First-principles data

formula & symmetry & case & functional & calculated widest gap near the Fermi level [eV] & calculated gap between filled and empty levels [eV] & experiment \\
\hline
tetragonal In4GaP5 & I-4, No. 82 & neutral P-on-In antisite defect (P_In), 30-atom cell & HSE06 hybrid DFT & 0.829 & 0.829 & undoped Ga0.2In0.8P (alloy, F-43m): band gap 1.54 eV (single crystal, 300 K, direct, absorption) \\